| Compound | Space group | System | Functional | Work of adhesion to Zn(0001) (r2SCAN+rVV10) [J/m2] | Wetting ratio with the zinc (0001) surface calculated using r2SCAN with the rVV10 van der Waals correction |
|---|---|---|---|---|---|
| orthorhombic HfZrSi | Fmmm | partner: Zn(0001), face: (1 0 0) | r2SCAN+rVV10 | 3.49 | 2.93 |